DFT results

With r2SCAN+rVV10 with HSE06 band edges, we obtain for Te on I's site in PtI3 (C2/c) (site 8f at 0.14 0.1 0.12, in equilibrium with the phases into which the crystal would decompose) a defect formation energy at mid-gap of 0.69 eV. Calculations on an O interstitial (Oᵢ) in Sr₂TiO₉P₂ (Cc) (at the defect's most favorable μ limit) with r2SCAN with HSE06 band edges yield a defect formation energy at mid-gap of 2.86 eV. With r2SCAN with HSE06 band edges, we obtain for a Si dopant on a P site (SiP) in Sn₂Ag₃Ge₃P₆ (I4̄3m) (at the defect's most favorable μ limit) a defect formation energy at mid-gap of 0.57 eV. Calculations on an I dopant on a Te site (ITe) in ZnTe (P6₃mc) (2b site at fractional coordinates 1/3, 2/3, 0.84, optimal growth conditions for forming this defect) with r2SCAN+rVV10 with HSE06 band edges (remark: further charges may be stable) yield a defect formation energy at mid-gap of 0.75 eV.